First-principles data

a-InGaZnO4 at a low density of 5.24 g/cm³, Ga atom (neighbours O at 1.81, 1.82 and 1.82 Å; H at 1.72 Å; nearest metal Ga at 3.22 Å; 1.72 Å from the defect) at an O vacancy holding two H (charge +2; as one H on metal and a hydroxyl; the missing O was bonded to 2 Ga and 2 Zn; nearest metals Ga at 1.8 Å, Ga at 1.9 Å, Zn at 2.6 Å, Zn at 3.4 Å and Zn at 3.6 Å) / LAK ΔSCF on r²SCAN geometries (remark: not checked against measurements; a learned potential made the glass; includes a lasting rearrangement of the glass; without the cell's charged background, about 0.2 eV higher per unit of positive charge) / E_B(Ga 2p) − ⟨E_B(Ga 2p, defect-free film)⟩ 0.22 eV
step Si2H6* + I* → SiH3SiH2* + HI* on TaSi2(10-12) with Si termination / r²SCAN+rVV10//rev-vdW-DF2 (remark: the same calculation in rev-vdW-DF2 missed its lab check; an adsorbate has partly split; the surface itself rearranges) / activation energy relative to the separately adsorbed reactants 1.50 eV
rutile TiO2 with 2 Al for Ti and 1 O vacancy in 8 formula units, lowest arrangement found, (101) film at +1% biaxial strain, space group P1 / r²SCAN+rVV10 (remark: not checked against measurements) / energy cost of straining the stress-free cell 6.5 meV per formula unit / average in-plane stress (tensile positive) 3.2 GPa
gaseous SiF2(OEt), name: ethoxodifluorosilicon / ωB97M-V//ωB97X-D3(BJ) (remark: not checked against measurements) / vertical ionization potential 9.14 eV / adiabatic ionization energy 7.59 eV / vertical electron affinity 1.25 eV / AEA 2.18 eV / VDE (anion) 3.01 eV
SiI3CH3* dissociation to CH3* + SiI3* on Si-terminated WSi2(112) (tetragonal phase) / r²SCAN+rVV10//rev-vdW-DF2 (remark: not checked against measurements) / surface reaction energy ΔE, each adsorbate in its own cell -1.45 eV
an adlayer of Al(CH3) on Cu(111), 0.9 nm² cell / r²SCAN+rVV10//rev-vdW-DF2 (remark: not checked against measurements; lies above a mixture of thinner and denser layers in rev-vdW-DF2) / mean reaction energy per adsorbate for forming the adlayer from Al(s), CH4(g) and H2(g), at 3.3 nm⁻² -0.18 eV / mean reaction energy per adsorbate for forming the adlayer from Al(s), CH4(g) and H2(g), at 11.1 nm⁻² 0.34 eV
a vacancy of Mo in amorphous MoN, mean over sites / DFT (r2SCAN) (remark: not checked against measurements; a learned potential made the glass; sites were chosen for an easy hop of the host's atom) / vacancy formation energy relative to bulk Mo 1.66 eV
the gas-phase dissociation AlClBr2 → AlClBr + Br / ωB97M-V//ωB97X-D3(BJ) (remark: not checked against measurements) / ΔE_diss(0 K) 4.20 eV
zinc blende AlN with Mg on 12.5% of the cation sites and Si on 12.5% of the cation sites, stress-free, one quasi-random Al36Mg6Si6N48 cell / r²SCAN+rVV10 (remark: not checked against measurements) / a 4.374 Å
ZnO (zinc oxide), potassium interstitial migration, path: the lowest for long-range travel within one plane, charge +1 / DFT (r2SCAN) (remark: a rival form or path lies close; it may have changed its form; not checked against measurements) / migration energy at -2% biaxial strain in the (001) plane 0.772 eV
CH2CHCH2 on the Al/Ir-terminated (110) surface of IrAl / rev-vdW-DF2 / net atoms-in-molecules (AIM) charge of the adsorbate -0.23 e / work function shift on adsorption at 1 adsorbate per 1.02 nm² -0.56 eV / highest harmonic vibrational frequency of the adsorbate 3089 cm-1
TiAlN2 (titanium aluminum nitride) [I4_1/amd, no. 141], copper interstitial migration, ordered phase of the alloy / DFT (r2SCAN) (remark: not checked against measurements) / E_m (3D) 1.01 eV / highest saddle-point energy along the Cu diffusion path relative to bulk Cu 8.90 eV
OH-terminated α-cristobalite SiO2(101) with 4.9 single Si-OH groups per nm², band of the bend of OH bonded to Si (the 3rd highest in wavenumber of 3 such; 3 modes per cell) at the reacting site after the step O-H* + Hf(OMe)4 → O-Hf(OMe)3* + MeOH, in-plane cell area of 1.6 nm² / DFT-PBEsol (remark: such values missed their lab check in r2SCAN+rVV10; the product may have lower forms) / intensity-weighted mean harmonic frequency 890 cm-1
(111) superlattice composed of the perovskites SrTiO3 and LaScO3, alternating 3 and 1 cation layers, stress-free, space group P1, pseudocubic axes with a ≤ b ≤ c / r²SCAN+rVV10 (remark: not checked against measurements; its symmetry isn't settled) / lattice constant a 3.923 Å / lattice constant b 3.938 Å / length of lattice vector c 3.944 Å / cell volume divided by the number of formula units 60.92 Å^3 / mean metal–anion–metal bridging angle between octahedra 164.2 degrees / largest deviation of α, β or γ from 90° 0.3 degrees
gaseous GeS⁺, doublet, cation of: germanium monosulfide / ωB97X-D3(BJ) / zero-point vibrational energy (ZPVE) 0.030 eV / ω_e 488 cm-1
loss of H⁺ from [ZnCl3(H2O)]⁻ to give [ZnCl3(OH)]²⁻ in aqueous solution / ωB97M-V/SMD//B3LYP-D4 with no outer waters and a literature proton hydration energy (remark: this method missed its lab check; the method's mean absolute error on like measurements is 4.1 log units) / dissociation constant (pKa, 25 °C) 11.0 / ΔG° of reaction at 25 °C 62.7 kJ/mol
wurtzite AlN [P63mc], interstitial Ni, charge +2, 2 unpaired electrons, no free-carrier scattering, averaged over directions / HSE06 (partly with r²SCAN force constants) + T-matrix and Boltzmann transport (remark: the same calculation in r2SCAN missed its lab check on dopants that give free carriers; the defect's scattering is probably a little low; leaves out scattering by the defect's spin or reorientation) / defect concentration giving Δκ_L/κ_L,0 = −10% at 300 K 5.7e+18 cm^-3 / defect concentration giving Δκ_L/κ_L,0 = −50% at 300 K 7.7e+19 cm^-3
single Au adatom at an A step (with a square microfacet) of Al(111) / transition-state theory on RPBE with r²SCAN+rVV10's prefactor (remark: the same calculation in r2SCAN+rVV10 missed its lab check on barriers; the prefactor is assumed, and may be tenfold off; only a scale, as the barrier is under 3 kT) / per-path rate constant for interlayer exchange down the step at 25 °C 3.5e+11 s⁻¹ / per-path rate constant for interlayer exchange down the step at 100 °C 4.6e+11 s⁻¹ / per-path rate constant for interlayer exchange down the step at 250 °C 6.4e+11 s⁻¹ / per-path rate constant for interlayer exchange down the step at 400 °C 7.6e+11 s⁻¹
lone Mo adatom on two epitaxial Pt monolayers strained to the in-plane lattice of the underlying Ir(111) / transition-state theory on RPBE with r²SCAN+rVV10's prefactor (remark: not checked against measurements; functionals disagree on its spin; the added element's arrangement is assumed) / single-path hopping rate in the most favourable direction at 25 °C 6.8e+09 s⁻¹ / single-path hopping rate in the most favourable direction at 100 °C 2.3e+10 s⁻¹ / single-path hopping rate in the most favourable direction at 250 °C 8.8e+10 s⁻¹
SiH3N(CH3)2 + HI → SiH3I + HN(CH3)2 (gas-phase protonolysis) / PW6B95-D3(BJ)//ωB97X-D3(BJ) / enthalpy change from reactants to products at 298 K -30.9 kJ/mol
the gas-phase dissociative electron attachment e⁻ + PH(NMe2) → P(NMe2)⁻ + H / CCSD(T)//ωB97X-D3(BJ) (remark: not checked against measurements) / thermodynamic threshold energy at 0 K 2.48 eV
InP (indium phosphide), Mg_{i}, [defect] = 1×10²⁰ cm⁻³, q = +2, ignoring scattering from mobile carriers / r²SCAN + T-matrix and Boltzmann transport (remark: this method missed its lab check on dopants that give free carriers; the defect's scattering is probably a little low) / lattice thermal conductivity (T = 300 K, boundary mean free path Λ_b = 20 nm) 3.51 W/m-K / lattice thermal conductivity (T = 300 K, boundary mean free path Λ_b = 100 nm) 7.73 W/m-K / lattice thermal conductivity (T = 300 K, boundary mean free path Λ_b = 1000 nm) 17.1 W/m-K
gas-phase reaction Si(CH3)3(N(CH3)2) + Si(OH)(OSiH3)3 → Si(OH)(CH3)3 + Si(OSiH3)3(N(CH3)2), second reactant: a molecular model of a lone silanol; surface modeled: silica / transition-state theory with Eckart tunneling on r²SCAN-D4//ωB97X-D3(BJ) (remark: not checked against measurements; part of the path wasn't followed, so the barrier may be higher) / log10 of the high-pressure-limit rate constant (cm³ molecule⁻¹ s⁻¹) at 100 °C -30.6 / log10 of the high-pressure-limit rate constant (cm³ molecule⁻¹ s⁻¹) at 200 °C -28.2 / log10 of the high-pressure-limit rate constant (cm³ molecule⁻¹ s⁻¹) at 300 °C -26.6 / log10 of the high-pressure-limit rate constant (cm³ molecule⁻¹ s⁻¹) at 400 °C -25.5
clean (0001) facet of Ru, reaction HfCp2Me2 → Hf(C5H5)Me2* + C5H5* (HfCp2Me2 = bis(cyclopentadienyl)dimethylhafnium), A = 1.01 nm² per cell / rev-vdW-DF2//r²SCAN+rVV10 (remark: r2SCAN+rVV10 missed its lab check on barriers; a higher saddle may lie on the way) / E_TS relative to the separated reactants -1.88 eV
[SnF(OH)(H2O)2]⁰(aq), sawhorse geometry, spin singlet / B3LYP-D4/C-PCM with no outer waters / largest harmonic wavenumber 3823 cm-1
P-4m2 phase of Si3Ge with boron substituted for 6.25% of its germanium atoms (7.5×10²⁰ dopants per cm³), ordered alloy supercell, periodic charge-neutral doping, pristine r2SCAN lattice constants, SOC not included / DFT (r2SCAN) (remark: not checked against measurements) / hole–dopant scattering potential (rms matrix element × cell volume) for states 0.57 Å⁻¹ apart and 0.32 eV from the band edge 37 eV Å³
gas-phase dissociative electron attachment e⁻ + MoCp2(NH2)2 → MoCp(NH2)2 + Cp⁻ / B2GP-PLYP-D3(BJ)//ωB97X-D3(BJ) (remark: not checked against measurements; a ground state's spin is unsure) / thermodynamic threshold energy at 0 K 0.96 eV
clean (0001) facet of Co, reaction AcOH → C2H3O2* + H* (by C-H scission; AcOH = acetic acid), surface cell area 0.84 nm², p = 10 Pa / transition-state theory on optB88-vdW//r²SCAN+rVV10 (remark: r2SCAN+rVV10 missed its lab check on sticking probabilities; with estimated vibrations) / common logarithm of the forward reaction rate coefficient (per second, from the adsorbed state) at 250 °C 4.8
gas-phase association complex of HfCl4 and B(OH)(OSiH3)2 preceding formation of Hf(OB(OSiH3)2)Cl3 with loss of HCl, singlet; second reactant: a molecular model of boron's hydroxyl; surface modeled: silica / ωB97X-D3(BJ) / entropy relative to the separated reactants at 298 K and 1 bar -159.4 J/(mol K) / Hirshfeld charge of the first reactant fragment -0.15 e
single gas-phase pair of neutral La and Ta atoms, lowest electronic state found, relative to the separated-atom limit / scalar-relativistic LDA (remark: not checked against measurements) / interaction energy at a separation of 0.9 Å 475.0 eV / interaction energy at a separation of 1 Å 296.1 eV
hydroxylated m-ZrO2(-111) with 4.5 × 10¹⁴ bridging OH/cm², reaction C6H6N* + H2O → aniline + OH* at a full inhibitor layer of aniline (bound by aniline + OH* → C6H6N* + H2O; 2.3 per nm²), surface cell area 1.33 nm², p = 10 Pa / transition-state theory on rev-vdW-DF2//r²SCAN+rVV10 (remark: r2SCAN+rVV10 missed its lab check on layers' densities and losses) / log10 of the net rate per site in s⁻¹ at 150 °C, ignoring competing reactions 3.2 / log10 of the net rate per site in s⁻¹ at 250 °C, ignoring competing reactions 4.5 / log10 of the net rate per site in s⁻¹ at 350 °C, ignoring competing reactions 4.3 / log10 of the net rate per site in s⁻¹ at 450 °C, ignoring competing reactions 3.9
OH-terminated anatase TiO2(001) with 4.7 terminal OH groups per nm², reaction O-H* + AlMe3 → O-AlMe2* + CH4 (first ligand exchange), A = 1.28 nm² per surface cell / HSE06-D3(BJ)//r²SCAN+rVV10 (remark: r2SCAN+rVV10 missed its lab check on barriers; other bonds change too) / reverse barrier height with respect to the products in their adsorbed state 1.29 eV